Calculated properties

Calculations on monoclinic Ga3 N1 P2 (space group Cc, No. 9) with PBEsol+D3 yield a formation energy of -0.43 eV atom⁻¹.
With optB88-vdW, we obtain for trigonal Ni1 Pt4 Si5 (space group P3m1, No. 156) a formation energy of -0.42 eV atom⁻¹.
Calculations on monoclinic ordered Ge0.5Si0.5O2 (space group Pc, No. 7) with SevenNet-l3i5 (machine-learned potential) yield a formation energy of -2.19 eV atom⁻¹.
Calculations on monoclinic Al1 Ga1 In6 S1 Te7 (space group Cm, No. 8) with GGA-PBE yield a formation energy of -0.32 eV atom⁻¹.
Calculations on monoclinic Cd1 Hg5 S1 Se5 (space group Pm, No. 6) with r²SCAN (remark: doubtful: it includes the strain energy of another functional's geometry) yield a formation energy of -0.33 eV atom⁻¹.
With AM05, we obtain for rhombohedral Li1 Mg1 O6 Os2 (space group R32, No. 155) a formation energy of -1.38 eV atom⁻¹.
Calculations on orthorhombic Hf1 Si1 Ta1 (space group Pnma, No. 62) with PET-MAD-S 1.6 (machine-learned potential) yield a formation energy of -0.74 eV atom⁻¹.
Calculations on W3Ta2MoB2P2 (space group Pm) with PET-OMAD-S (machine-learned potential) (remark: doubtful: it relaxed to a cell whose proportions differ from the given one's by over 8%) yield a formation energy of -0.43 eV atom⁻¹.
Calculations on orthorhombic Au2 Ga1 Tl3 (space group Fmm2, No. 42) with GGA-PBE yield a formation energy of -0.03 eV atom⁻¹.
With rev-vdW-DF2, we obtain for a sheet of Ni3Cl5Br (space group Cm) (1 layer) a formation energy of -0.68 eV atom⁻¹.
With SevenNet-0 (machine-learned potential), we obtain for Sn6Ge8Si3C3 (space group Pm) a formation energy of 0.44 eV atom⁻¹.
Calculations on trigonal N3 Sc2 Y1 (space group P-3m1, No. 164) with PET-OMat-S (machine-learned potential) yield a formation energy of -1.86 eV atom⁻¹.
Calculations on LiCaHSiO4 (space group P21) with GGA-PBE yield a formation energy of -2.55 eV atom⁻¹.
With GGA-PBEsol, we obtain for trigonal Ag2 Br1 Cl2 Li1 (space group P3m1, No. 156) a formation energy of -0.85 eV atom⁻¹.
With GGA-PBE, we obtain for monoclinic Ge4 Mg1 O12 Zn3 (space group C2, No. 5) a formation energy of -1.70 eV atom⁻¹.
With PET-MAD-S 1.6 (machine-learned potential), we obtain for a sheet of Pt1 Se3 Te1 Ti1 a formation energy of -0.75 eV atom⁻¹.
Calculations on orthorhombic Cr1 Ge2 Se3 (space group Immm, No. 71) with LDA yield a formation energy of -0.18 eV atom⁻¹.
With GGA-PBE, we obtain for orthorhombic Hf1 Pb1 S3 (space group Pnma, No. 62) (remark: doubtful: it includes the strain energy of another functional's geometry) a formation energy of -1.15 eV atom⁻¹.
Calculations on monoclinic Ni1 P2 Se6 Sn1 (space group C2, No. 5) with GGA-PBEsol (remark: doubtful: it includes the strain energy of another functional's geometry) yield a formation energy of -0.13 eV atom⁻¹.
With LDA, we obtain for tetragonal F1 La1 Te1 (space group P4/nmm, No. 129) (remark: doubtful: it includes the strain energy of another functional's geometry) a formation energy of -2.85 eV atom⁻¹.
Calculations on scrutinyite-type tin(IV) oxide with SevenNet-0+D3(BJ) (machine-learned potential) yield a formation energy of -1.79 eV atom⁻¹. In the lab, SnO2 (rutile, P42/mnm) shows a formation enthalpy of -138.8 kcal/mol.
With SevenNet-l3i5 (machine-learned potential), we obtain for a sheet of monoclinic Hf1 Se8 Ti2 Zr1 (space group P2/m, No. 10) (1 layer thick) (remark: doubtful: it includes the strain energy of another functional's geometry) a formation energy of -1.21 eV atom⁻¹.
With PET-MAD-S 1.6 (machine-learned potential), we obtain for monoclinic C5 Hf5 N1 Zr1 (space group Cm, No. 8) a formation energy of -1.29 eV atom⁻¹.
Calculations on SnSiO4 (space group C2221) with GGA-PBEsol yield a formation energy of -2.11 eV atom⁻¹.